Computed values

| Crystal | Space group | Case | Theory | Remark | Result | experimental value |
|---|---|---|---|---|---|---|
| rhombohedral HgPtF6 | R-3 | - | HSE06 hybrid DFT | - | photon energy at which the absorption coefficient reaches 10 μm⁻¹ 4.315 eV; optical reflectivity at a wavelength of 589 nm 7.847 %; RI at 589 nm 1.778; imaginary refractive index (589 nm) 0.000; RI at 193 nm 2.218; imaginary refractive index (193 nm) 0.615 | - |
| tetragonal Al4SnSb2Se | I-42m | at the lattice parameters of Ga4SnSb2Se | HSE06 hybrid DFT | - | electron band mass 0.19 m0 | - |
| monoclinic Ba3CaTe2Se2 | Pm | - | HSE06 hybrid DFT | - | density 4.823 g/cm³; mean nearest-neighbour distance 3.249 Å | - |
| cubic Cs2NaTiCl6 | Fm-3m | under 3 GPa pressure | PBEsol+DMFT | - | maximum PM-phase persistent d-shell moment 0.988 Bohr magnetons; maximum short-time (τ = 0) d-shell moment 1.387 Bohr magnetons | - |
| rhombohedral Sn2HfGeO6 | R3 | at the lattice parameters of Sn2HfSiO6 | rev-vdW-DF2 | - | theoretical direct band gap 2.682 eV | - |
| K4TlInCl6 | C2/m | +0.5% biaxial strain in the (010) plane | HSE06 hybrid DFT | - | V/N 32.9 Å³/atom | - |
| monoclinic Hf2TiSiO8 | P2/m | - | r2SCAN meta-GGA | doubtful | electron band mass 1.39 m0 | - |
| orthorhombic Ti2SSe3 | Pmm2 | - | TM | - | D(E) averaged from about 0.4 eV below to about 0.4 eV above E_F 0.487 states/eV per atom | - |
| trigonal MoCr3Al2C2 | P3m1 | - | r2SCAN meta-GGA | - | V/N 11.5 Å³/atom | - |
| hexagonal Mn3Ge | P6_3/mmc | under 4 GPa pressure | r2SCAN meta-GGA | - | theoretical bandgap 0.00 eV | Mn3Ge (phase not stated) at ambient pressure: band gap 0 eV (a metal, no gap) |
| La2TaNbO8 | C2 | - | GGA-PBEsol | doubtful | hole effective mass (harmonic mean over directions) 2.099 m0 | - |
| orthorhombic Li2HgSiS2Se2 | Fmm2 | - | PBE0 | - | theoretical bandgap 3.00 eV | - |